Simulation summary

- Ti3AuIn2 (space group P4/mmm), biaxially strained by +3% in the (001) plane: HSE06 hybrid DFT calculated electronic band gap 0.00 eV
- C24H20O4 (space group P21/c), at 4 GPa: r2SCAN+D3(BJ) calculated electronic band gap 0.24 eV